{"formula": "W2Si3C5", "sg": "P3m1, trigonal", "xc": "PBE", "DOS within ~0.2 eV of E_F [states/eV per atom]": 0.353}
{"formula": "AlV6Sb", "sg": "Pm-3, cubic", "case": "+3% biaxial strain in the (111) plane", "xc": "PBE", "DOS within ~0.2 eV of E_F [states/eV per atom]": 1.344, "strain energy E_s [meV/atom]": 9.586, "average in-plane stress (σ_xx + σ_yy)/2 (tensile > 0) [GPa]": 4.447}
{"formula": "SnPdAuAg", "sg": "Pm, monoclinic", "xc": "r2SCAN+rVV10", "DOS within ~0.2 eV of E_F [states/eV per atom]": 0.359}
{"formula": "NiCoSi2", "sg": "Pmc2_1, orthorhombic", "case": "-2.4% biaxial strain in the (001) plane", "xc": "PBE", "DOS within ~0.2 eV of E_F [states/eV per atom]": 0.362}
{"formula": "FeLaO3", "sg": "Pm-3m, cubic", "xc": "PBEsol", "DOS within ~0.2 eV of E_F [states/eV per atom]": 0.460, "spin polarization around the Fermi energy [%]": -60.78, "largest single-site spin moment (m_max) [Bohr magnetons]": 2.314, "experiment": "FeLaO3 (Pnma): ordered moment = 4.6 μB (for Fe)"}
{"formula": "Al2Co", "sg": "Cmmm, orthorhombic", "case": "at 15 GPa", "xc": "PBE", "DOS within ~0.2 eV of E_F [states/eV per atom]": 0.373}
{"formula": "anti-NiAs-type NbN", "case": "+0.8% biaxial strain in the (0001) plane", "xc": "PBEsol", "DOS within ~0.2 eV of E_F [states/eV per atom]": 0.210, "average Fermi velocity [10⁵ m/s]": 4.824, "strain energy E_s [meV/atom]": 3.149, "average in-plane stress (σ_xx + σ_yy)/2 (tensile > 0) [GPa]": 5.824}
{"formula": "Hf4CSb4", "sg": "I4/mmm", "xc": "PBE+rVV10L", "DOS within ~0.2 eV of E_F [states/eV per atom]": 0.884}
{"formula": "NiSi2", "sg": "Fm-3m, cubic", "case": "+1.5% biaxial strain in the (001) plane", "xc": "AM05", "DOS within ~0.2 eV of E_F [states/eV per atom]": 0.297, "average Fermi velocity [10⁵ m/s]": 6.534, "strain energy E_s [meV/atom]": 2.802, "average in-plane stress (σ_xx + σ_yy)/2 (tensile > 0) [GPa]": 2.242}
{"formula": "Ru2NbTi", "sg": "Pmma, orthorhombic", "xc": "PBE", "DOS within ~0.2 eV of E_F [states/eV per atom]": 0.660}
{"formula": "ZrPt2Se6", "sg": "P-3m1", "case": "-1.2% biaxial strain in the (0001) plane", "xc": "vdW-DF", "DOS within ~0.2 eV of E_F [states/eV per atom]": 0.129}
{"formula": "crednerite MnCuO2", "case": "+1.5% uniaxial strain along [010]", "xc": "PBE", "remark": "doubtful", "DOS within ~0.2 eV of E_F [states/eV per atom]": 0.110, "spin polarization around the Fermi energy [%]": 73.18}